| Crystal | Symmetry | Case | Theory | Remark | Result | observed |
|---|---|---|---|---|---|---|
| hexagonal DyCo₄B | P6/mmm, hexagonal | - | r²SCAN+DMFT at 600 K with a fixed double counting | - | resistivity's change with a tenth of the assumed scattering rate 38 %; paramagnet's electronic thermal conductivity at 600 K by DMFT 17.8 W/(m K) | - |
| tetragonal Ag₃Ga₃SiSe₈ | P4̄, tetragonal | - | HSE | - | volume 25.4 Å³/atom | - |
| tetragonal Hf₅Te₄ | I4/m, tetragonal | - | r²SCAN | - | net moment 0.00 μB/atom | - |
| hexagonal Ti₂TaAlC₂ | P6₃/mmc, hexagonal | - | r²SCAN | - | width of the hyperbolic range of photon energy 0.00 eV; chroma C* 0.0; lightness L* 75; redness a* 0.00; yellowness b* 0.0; least plasma energy over polarisations 3.04 eV | - |
| tetragonal Fe₅B₃ | I4/mcm, tetragonal | - | r²SCAN | - | largest atomic moment 2.43 μB; magnetisation 1.89 T; size of the spin polarisation at Fermi level 19 %; lead of parallel spins over the best other order 103 meV per magnetic atom | - |
| tetragonal Ag₄Hg | I4/m, tetragonal | - | r²SCAN, with independent particles | - | film's extinction coefficient k at 248 nm 1.56; film's refractive index n at 248 nm 1.15 | - |
| rhombohedral Sr₃Sc₄O₉ | R3, rhombohedral | - | r²SCANh | without LO-TO splitting | top optical phonon 743 cm-1 | - |
| MnIr5 | P2/m | (20-1) surface | r²SCAN+rVV10 | - | surface energy 2.81 J/m2 | - |
| rhombohedral YScSe₂ | R3m, rhombohedral | - | r²SCAN+rVV10 | - | net moment 0.00 μB/atom | - |
| cubic GaAl₃P₄ | P4̄3m, cubic | - | PBEsol, with the gap widened to HSE06's | - | electronic permittivity with the gap widened to HSE06's 7.8; static permittivity with the gap widened to HSE06's 10.0 | - |
| tetragonal PtAlO₄ | I4₁md, tetragonal | - | PBE0 | - | theoretical band gap 0.90 eV | - |
| orthorhombic RuSn₄(131) | Ccce, orthorhombic | - | GGA-PBEsol | - | work function 4.15 eV | - |
| orthorhombic CdSiAsP | I2₁2₁2₁, orthorhombic | wavelength: 1550 | HSE | - | refractive index at 1550 nm on HSE06's bands 3.06; birefringence at 1550 nm on HSE06's bands 0.032 | - |
| cubic MgMnCr₄O₈ | F4̄3m, cubic | - | HSE06, on the structure from r²SCAN+U | - | electronic permittivity 4.23 | - |
| monoclinic KNi₃(PO₄)(P₂O₇) | P2₁/c, monoclinic | (100)-oriented surface | r²SCAN+U | - | surface energy 0.38 J/m2 | - |
| cubic MnCd | Pm3̄m, cubic | - | r²SCAN | the magnetic order is undecided | net moment 2.06 μB/atom | - |
| hexagonal Sc₂BiSe | P6₃/mmc, hexagonal | - | r²SCAN | - | energy of formation -1.31 eV/atom | - |
| hexagonal K₂HfO₃ | P6₃/mcm, hexagonal | - | Boltzmann equation in the hybrid HSE06 | - | share of the lattice thermal conductivity that is tunnelling between modes at 300 K by the Boltzmann equation in HSE06 6.45 %; ratio of the best direction's lattice thermal conductivity to the worst's at 300 K by the Boltzmann equation in HSE06 1.93; lattice thermal conductivity in its worst direction at 300 K by the Boltzmann equation in HSE06 3.27 W/(m K); mean width of the phonons, as a share of their frequency, in HSE06 at 300 K 2.3 %; mean lattice thermal conductivity in HSE06 at 300 K 5.29 W/(m K) | - |
| monoclinic CrPTe₃ | C2/m, monoclinic | - | r²SCAN+rVV10 | - | energy of formation -0.17 eV/atom | - |
| orthorhombic NaEu₂S₃ | Immm, orthorhombic | - | r²SCAN | - | density 4.80 g/cm³; energy above competing phases -43 meV/atom; cohesive energy 4.50 eV/atom; states at Fermi level 1.18 per eV per atom | - |
| Ga5As3Te3 | Pmm2 | - | Boltzmann equation in r²SCAN+rVV10 | - | share of the lattice thermal conductivity that is tunnelling between modes in r2SCAN with dispersion forces at 300 K 0.97 %; mean width of the phonons, as a share of their frequency, in r2SCAN with dispersion forces at 300 K 0.7 % | - |
| tetragonal In₅Bi₃(211) | I4/mcm, tetragonal | - | r²SCAN+rVV10 | - | surface energy 0.51 J/m2 | - |
| cubic HgCd₃Te₄ | P4̄3m, cubic | - | HSE | - | theoretical least direct gap 1.12 eV; theoretical band gap with spin-orbit coupling 0.82 eV | Cd0.75Hg0.25Te (alloy, F-43m): optical gap = 1.03 eV (film, electrodeposited, annealed at 300 C, optical absorption), optical gap = 1.15 eV (film, electrodeposited as x = 0.72, annealed at 300 C with Hg loss, optical absorption) |
| tetragonal Ca₂YIr₄Ge₄(101) | I4̄2m, tetragonal | - | r²SCAN | - | surface energy 1.38 J/m2 | - |